DFT results

Q: What does r2SCAN+rVV10//rev-vdW-DF2 give for SiCl3CH3* on Si-terminated TaSi2(10-12) (remark: the same calculation in rev-vdW-DF2 missed its lab check)?
A: The adsorption energy E_ads (negative = bound) is -0.44 eV and the formation energy relative to CH4(g), SiH4(g), HCl(g) and H2(g) is -2.93 eV.

Q: What does optB88-vdW//rev-vdW-DF2 give for CH3C(CH)OH* on Al-terminated RuAl(100) (remark: the same calculation in rev-vdW-DF2 missed its lab check; some starts fell apart, so it may be short-lived)?
A: The E_form (ref. CH4(g), H2O(g), H2(g)) is 2.41 eV.

Q: What does hybrid DFT (HSE06) give for Al on Mo's site in 2H-MoS2 (P63/mmc) (remark: a lower state may be missing; not checked against measurements)?
A: The transition level ε(-/2-) measured from the VBM is 0.89 eV and the transition level ε(-/2-) measured down from the CBM is 0.56 eV.

Task: estimate the DFT (PBEsol) result for wurtzite GaN with B on 4.17% of the cation sites (stress-free, one quasi-random Ga46B2N48 cell, single domain) (remark: not checked against measurements).
Answer: elastic modulus C11 353 GPa, elastic modulus C12 130 GPa, elastic modulus C13 95 GPa, elastic modulus C33 392 GPa and elastic modulus C44 95 GPa

Q: What does rev-vdW-DF2 give for CH2CHCH(a) → CHCHCH(a) + H(a) on the Al-terminated (001) face of θ-CuAl2 (remark: this method missed its lab check)?
A: The activation energy from the adsorbed reactant is 1.11 eV.

Task: estimate the one-shot HSE06 on r2SCAN+rVV10 orbitals and geometries result for a Pca2_1 HfO2 (101) slab in vacuum (8 cation layers) (polar axis ∥ c, double-sided HF adsorption at 3 per 36 Å² per face) (remark: this method missed its lab check; it may have no barrier to the lower form; sensitive to the arrangement of H; only metastable; the k-mesh can miss a band edge).
Answer: bulk-referenced IP on the positive side of the polarization 7.30 eV and bulk-based ionization potential (IP) of the negative polar face 9.36 eV

Q: What does scalar-relativistic r2SCAN give for an isolated pair of neutral C and Fe atoms (lowest electronic state found, positive if the Fe end is positive)?
A: The dipole moment μ at an interatomic distance of 0.8 Å is 1.61 D, the dipole moment μ at an interatomic distance of 0.9 Å is -1.27 D, the dipole moment μ at an interatomic distance of 1 Å is -0.69 D, the dipole moment μ at an interatomic distance of 1.1 Å is -0.03 D, the dipole moment μ at an interatomic distance of 1.2 Å is 0.64 D and the dipole moment μ at an interatomic distance of 1.3 Å is 1.25 D.

Task: estimate the DFT (r2SCAN) result for an In atom (neighbours O at 2.01, 2.07, 2.14, 2.16 and 2.36 Å; nearest metal Ga at 3.29 Å; 4.99 Å from the defect) at an O vacancy (charge +1; the missing O was bonded to 1 In and 2 Ga; nearest metals Ga at 1.9 Å, In at 2.2 Å, Ga at 2.6 Å, Zn at 3.2 Å and Zn at 3.3 Å) in low-density amorphous structure of InGaZnO4 at 4.75 grams per cubic centimetre (remark: a learned potential made the glass; this form is never the stable one in HSE06).
Answer: s contribution to the local spin moment in the PAW sphere 0.006 electrons, on-site p spin magnetisation within the PAW radius 0.003 electrons and nd↑ − nd↓ in the atom's PAW sphere 0.001 electrons